Computed values

According to DFT-r2SCAN, Mg3Zn5Te8 (Pmm2, no. 25) (Pmm2 order with 58% unlike pairs) has an energy per atom referenced to the Pmm2-ordered phase with 54% unlike pairs of -1.875 meV atom⁻¹.